First-principles data

DFT-PBEsol predicts that orthorhombic Nb<sub>2</sub>V<sub>2</sub>CN<sub>3</sub> (Imm2) (-3% uniaxial strain along [001]) has a mean density of states in a window of roughly ±0.2 eV centred on E<sub>F</sub> of 0.471 states/eV per atom, an E(ε) − E(0) of 12.93 meV/atom and a stress along the uniaxial loading direction (positive for tension) of -14.08 GPa.

vdW-DF-C09 predicts that orthorhombic MnHg<sub>2</sub>Ge<sub>2</sub> (Fmmm) (remark: not the ground state) has a mean density of states in a window of roughly ±0.2 eV centred on E<sub>F</sub> of 0.397 states/eV per atom, a spin polarisation of the electronic states near the Fermi level of 44.24 % and a highest spin moment of any atom of 0.743 μ_B.

LDA (VWN) predicts that cubic PdCuNiSn (F-43m) has a mean density of states in a window of roughly ±0.2 eV centred on E<sub>F</sub> of 0.490 states/eV per atom and an average Fermi velocity of 7.159 10⁵ m/s.

DFT-r2SCAN gives purple plague (Al2Au) (Fm-3m) a mean density of states in a window of roughly ±0.2 eV centred on E<sub>F</sub> of 0.290 states/eV per atom and an average Fermi velocity of 11.35 10⁵ m/s.